First-principles data

Crystal, Space group, Theory, Calculated energy gap for the semiconducting spin direction [eV]
EuBiO2(NO3), Cm, r2SCAN meta-GGA, 3.07